First-principles data

## HfZrTi<sub>2</sub>O<sub>8</sub> (space group Cm), -2.4% biaxial strain in the (001) plane, other dimensions held
GLLB-SC results
electron effective mass m*: 1.21 mₑ

## BaSr3O3 (space group Imm2)
PBEsol+D3(BJ) results
remark: doubtful
electron effective mass m*: 0.25 mₑ

## o-hafnia (space group Pca2<sub>1</sub>)
BLYP results
electron effective mass m*: 1.94 mₑ

## cyclohexasulfur (sulfur), +0.75% biaxial strain in the (0001) plane
r2SCAN results
remark: doubtful
electron effective mass m*: 1.31 mₑ

## Bi<sub>2</sub>CN<sub>2</sub>O<sub>2</sub> (space group P-3m1)
PBEsol results
electron effective mass m*: 0.67 mₑ

## C<sub>7</sub>H<sub>6</sub>As<sub>2</sub> (space group P2<sub>1</sub>)
r2SCAN+rVV10 results
electron effective mass m*: 1.48 mₑ

## tin disulfide, nanosheet, +2.4% biaxial strain in its plane
LDA results
electron effective mass m*: 0.37 mₑ

## Sc<sub>2</sub>GeO<sub>5</sub> (space group C2/c), +2% uniaxial strain along [010], other dimensions held
PBEsol results
electron effective mass m*: 0.77 mₑ

## orthorhombic Mo2VReS8 (space group Imm2, no. 44), +2.4% biaxial strain in the (010) plane
r2SCAN+D3(BJ) results
remark: doubtful: the gap is so narrow that the bands may be inverted
electron effective mass m*: 0.77 mₑ

## In2Si2O7 (space group Fd-3m)
SCAN+rVV10 results
electron effective mass m*: 0.30 mₑ

## Hg<sub>2</sub>PbSiP<sub>4</sub> (space group I-4)
r2SCAN results
remark: doubtful: the gap is so narrow that the bands may be inverted
electron effective mass m*: 0.02 mₑ

## Na2LiSbSe4 (space group I-4)
WC results
electron effective mass m*: 0.73 mₑ

## CdHgZn<sub>3</sub>S<sub>5</sub> (space group R3m)
r2SCAN results
electron effective mass m*: 0.16 mₑ

## carbon dioxide (space group C2/m)
PBEsol results
remark: doubtful
electron effective mass m*: 1.37 mₑ

## Ag<sub>2</sub>AlGaO<sub>4</sub> (space group P2/m)
r2SCAN results
electron effective mass m*: 0.42 mₑ

## C<sub>4</sub>H<sub>4</sub>N<sub>2</sub>O<sub>3</sub> (space group P-1), at 3 GPa
r2SCAN+D4 results
electron effective mass m*: 1.82 mₑ

## RbInBiH (space group P3m1)
HSEsol results
electron effective mass m*: 0.04 mₑ

## Cs<sub>2</sub>H<sub>2</sub>Te (space group C2/c), +2% biaxial strain in the (010) plane
r2SCAN results
electron effective mass m*: 0.60 mₑ

## MgGaF<sub>5</sub> (space group C2/c), -3.6% biaxial strain in the (100) plane, other dimensions held
r2SCAN results
electron effective mass m*: 0.58 mₑ

## HfTiS<sub>4</sub> (space group C2/m)
rev-vdW-DF2 results
remark: doubtful: the gap is so narrow that the bands may be inverted
electron effective mass m*: 0.45 mₑ

## Cd<sub>5</sub>SnS<sub>5</sub>Se (space group Cm), on the lattice of Cd5ZnS5Se
GLLB-SC results
electron effective mass m*: 0.51 mₑ

## AuAlSTe (space group I2<sub>1</sub>2<sub>1</sub>2<sub>1</sub>)
PBEsol results
remark: doubtful: the gap is so narrow that the bands may be inverted
electron effective mass m*: 0.07 mₑ

## ScInS<sub>2</sub> (space group P6<sub>3</sub>/mmc), +1% biaxial strain in the (10-10) plane
r2SCAN results
electron effective mass m*: 0.43 mₑ

## Li<sub>2</sub>TeF<sub>6</sub> (space group P-31c)
r2SCAN results
electron effective mass m*: 1.67 mₑ

## WSBr4 (space group P-1), at 2 GPa
HSE06+D3 results
electron effective mass m*: 2.31 mₑ

## HfZr3S4Se4 (space group P3m1)
rev-vdW-DF2 results
electron effective mass m*: 0.53 mₑ

## GeIBr<sub>2</sub> (space group C2/m), at 3 GPa
r2SCAN+D3(BJ) results
electron effective mass m*: 0.64 mₑ

## C<sub>16</sub>H<sub>11</sub>IO (space group P1), at 2 GPa
GLLB-SC results
electron effective mass m*: 2.50 mₑ

## PbCdZnSe<sub>3</sub> (space group P3m1)
r2SCAN results
electron effective mass m*: 0.58 mₑ

## Cd<sub>5</sub>OSe<sub>4</sub> (space group I-4m2)
mTASK results
electron effective mass m*: 0.15 mₑ

## A-type yttria, -3.6% uniaxial strain along [1-100]
HSE06 results
electron effective mass m*: 0.77 mₑ

## C8H10 (space group P21/c), at 3 GPa
r2SCAN+D3(BJ) results
electron effective mass m*: 1.70 mₑ